1. (101) surface of α-cristobalite SiO2 with 4.9 Q³ silanols/nm², band of the antisymmetric C-H stretch of CH3 bonded to O (2 modes per cell) at the reacting site after the step O-H* + Hf(MeCp)2Me(OMe) → O-Hf(MeCp)2(OMe)* + CH4, computational cell 1.6 nm² in area: GGA-PBEsol (remark: such values missed their lab check in r2SCAN+rVV10; the product may have lower forms) intensity-weighted centroid of the harmonic frequencies 2999 1/cm
2. bare Si(001)-2×1, band of the Ge-Si stretch of SiH bonded to two Cl and Ge (mixed with the skeletal bend at SiH bonded to two Cl and Ge; one mode per cell) at the reacting site after the step SiH2Cl2(g) → SiHCl2* + H* (at neighbouring atoms of two dimers in one row (bare Ge and bare Ge)), computational cell 2.4 nm² in area: r²SCAN+rVV10 (remark: the product may have lower forms) harmonic normal-mode frequency 354 1/cm, harmonic frequency of the deuterated isotopologue (D replacing H) 342 1/cm